| compound | symmetry | case | theory | remark | result |
|---|---|---|---|---|---|
| ordered Hf0.75Zr0.25N | No. 123 | - | DFT (PBEsol) | - | DOS near E_F (about ±0.4 eV) 0.312 states/eV per atom |
| ZrRuNiSi2 | No. 119 | neutral Ni vacancy (VNi), 25-atom cell, from the pure elements | DFT (r2SCAN) | - | E_f 2.33 eV |
| Ti2Fe3Ga | No. 194 | - | DFT (r2SCAN) | doubtful | net magnetic moment μ 0.60 μB per atom |
| Cu3Pt | No. 221 | (111) surface plane, 6.4 Å film | DFT (PBEsol) | - | average nearest-neighbor distance 2.555 Å; vertical distance between the film's topmost and bottommost nuclei 4.209 Å; separation of the closest pair of atoms 2.543 Å |
| Bi2Cl5F | No. 139 | - | DFT (PBEsol) | doubtful: the cell and its end members may not have kept one structure | mixing energy relative to BiF3 and BiCl3 in the Pm-3m structure 14.75 meV per atom |
| ordered Si0.5Ge0.25Sn0.25 | No. 115 | neutral Si-on-Sn antisite defect (SiSn), 32-atom cell, from the pure elements | AM05 | doubtful: it includes the strain energy of another functional's geometry | E_f -0.34 eV |
| Hf2TiCN2 | P-3m1 | Zr substituting for Ti, 1 in 4 | SevenNet-l3i5 (machine-learned potential) | - | substitutional energy -0.02 eV |
| MgTaNbO6 | No. 113 | neutral Ta-on-Mg antisite defect (TaMg), 36-atom cell | hybrid DFT (HSE06) | - | theoretical largest energy gap near the Fermi level 2.868 eV; theoretical highest occupied to lowest unoccupied eigenvalue gap 0.000 eV; largest local spin magnetic moment μ_spin 0.474 μ_B |